First-principles data

Task: estimate the DFT-HSE06 result for a Nb-for-Mg substitution in ordered Mg$_{0.125}$Zn$_{0.875}$Se (F-43m) (an ordered alloy).
Answer: distance from the Nb atom to its nearest neighbour, Se (charge 0) 2.54 Å and displacement of the Nb atom from the lattice site (charge 0) 0.31 Å